formula; space group; case; functional; remark; result
Sc impurity at the bcc Mo Σ7 (321)[-111] symmetric tilt GB; -; solute coverage of one atom per 0.93 nm²; DFT-r2SCAN; not checked against measurements; solute segregation energy at the as-cleaved fracture surface, no redistribution to more stable sites, relative to a substitutional site in bulk Mo (negative means attraction to the surface) -1.02 eV
Ba4Zr3O10 in the Ruddlesden-Popper structure; -; (001)-oriented single-domain I4/mmm film, misfit strain um = 0%, parent RP axes ordered a ≤ b, 0 K, fixed-strain boundary conditions; r²SCAN+rVV10 with PBEsol's Born charges and ε∞; not checked against measurements; "mean static relative permittivity 39.0; out-of-plane static κ 27.5; static εr (E ∥ a) 44.7; static κ along the b axis 44.7; εc(0) 27.5"
subsurface interstitial C under the Al/Ru-terminated RuAl(110) surface; -; 1.3 C atoms/nm², most stable site 2.15 to 4.3 Å deep; BEEF-vdW on rescaled rev-vdW-DF2 geometries; the same calculation in rev-vdW-DF2 missed its lab check on pure metals; "absorption energy (C referenced to gas-phase CH4 − 2 H2, negative = exothermic) 2.37 eV; energy with respect to surface-adsorbed C 1.00 eV"
β-Si3N4(10-10) with surface densities of 4.5 nm⁻² for NH2 and 4.5 nm⁻² for NH; -; "band of the Hf-N stretch of N bonded to two C and Hf (mixed with the rock of CH3 bonded to N; 2 modes per cell) at the reacting site after the step N-H* + Hf(NMe2)4 → N-Hf(NMe2)3* + HNMe2, in-plane cell area of 1.3 nm²"; r²SCAN+rVV10; "not checked against measurements; the product may have lower forms; less sure, as it couples to atoms that were held"; out-of-plane IR intensity per cell 12 km/mol
intermediate of the gas-phase ligand exchange Sc(Me-amd)Cp2 + SiH3N(CH3)2 → Sc(N(CH3)2)Cp2 + SiH3N(C(CH3)(NCH3))(CH3); -; "singlet, with both the old and the new bonds; Me-amd: N,N'-dimethylacetamidinate"; PBE0-D3(BJ)//ωB97X-D3(BJ); not checked against measurements; relative enthalpy ΔH at 298 K (isolated reactants taken as zero) 25.6 kJ mol⁻¹
tungsten substituted for titanium at the coherent interface between C54-phase TiSi2(001) and oxygen-terminated alpha-quartz SiO2(0001); -; one solute per 0.59 nm² of interface, 1:1 surface-cell match, rotation angle 0.1°, SiO2 under -2.9% and -3.4% in-plane strain, a shortest, c longest; DFT-r2SCAN; "this method missed its lab check; an idealized interface, with no sites tried inside the SiO2; the host has moments that may be an artifact; the conductor would break within itself first; the fracture surfaces are metastable; the bare oxygen-rich face may have a lower form"; "change in ideal work of separation per segregant atom, Rice-Wang thermodynamic model, segregant on the TiSi2 fracture surface (negative if embrittling) -0.20 eV; W_sep(segregated) − W_sep(clean) per unit area, solute on the TiSi2 fracture surface -0.05 J m-2"
scission of surface-bound Ir(CH2CHCH2)2(CH2CHCH) into surface-bound Ir(CH2CHCH2)2 and CH2CHCH on Ir(100); -; -; harmonic transition-state theory on optB88-vdW//rev-vdW-DF2; the same calculation in rev-vdW-DF2 missed its lab check on barriers; "log10 k_fwd (s⁻¹) at 200 °C 10.2; log10 k_fwd (s⁻¹) at 300 °C 10.7; log10 k_fwd (s⁻¹) at 400 °C 11.2; 300 °C reverse rate constant per site at unit coverages, log10(k/s⁻¹) 4.0"
S vacancy near the interface of amorphous Al2O3 on monolayer MoS2; -; 1.5 Å into the monolayer MoS2 from interface 1, total charge +2, reaction: H in the S vacancy + H on a nearby anion → the vacancy + H2; HSE06+D3(BJ); "one path at one site in one model; a lower spin state wasn't relaxed; not checked against measurements"; Ea (forward) 0.65 eV
rutile O2Ti; P42/mnm, #136; complex of Ga replacing Ti and Ga replacing Ti (GaTi–GaTi), charge -1, spin 1/2, about C2 symmetry, nucleus: Ga with 6 O at 1.93 to 2.04 Å, part of the defect, 2.04 Å from the atom with the most spin, mean of 2 alike; r²SCAN on HSE06 geometries; "this charge is never the stable one; the isotropic part lacks core polarization; in a test radical the isotropic part was over 25% off the all-electron value"; "isotropic hf interaction constant a of ⁶⁹Ga -56.5 MHz; b(⁶⁹Ga) (axial hf term, A∥ = a + 2b) -0.89 MHz"
rearranged form of fluorinated α-Al2O3(1-102), with terminal F and bridging F, after replacing 0.8 O per nm² by 2 F each; -; reaction O(surface) + F2(g) → 2 F(surface) + 1/2 O2(g), surface area of 1.22 nm² per cell; HSE06//r²SCAN+rVV10; "not checked against measurements; a rebuilt layer, which a real surface needn't reach"; average reaction energy from zero to this coverage -4.39 eV
diamond-cubic Ge; Fd-3m; Si on Ge's site next to interstitial F, at the measured lattice, charge -1, C3v symmetry, local vibrational mode: the highest of 2, mainly a stretch of Si-F; DFT-r2SCAN; "the cell may be too small; may depend on the cell's size and k-points"; ²⁸Si→³⁰Si isotope shift of the harmonic frequency for the defect's Si atom -5.7 cm^-1
protonolysis reaction Ta(CH3)3Cl2(g) + CH3CH2OH(g) → Ta(CH3CH2O)(CH3)2Cl2(g) + CH4(g); -; -; ωB97M-V//ωB97X-D3(BJ); this method missed its lab check on transition metals' reaction enthalpies; "ΔrH(298 K) -176.5 kJ mol⁻¹; Gibbs free energy of reaction at 100 °C and 1 bar -167.6 kJ mol⁻¹; Gibbs free energy of reaction at 200 °C and 1 bar -164.8 kJ mol⁻¹; Gibbs free energy of reaction at 300 °C and 1 bar -161.8 kJ mol⁻¹; Gibbs free energy of reaction at 400 °C and 1 bar -158.7 kJ mol⁻¹"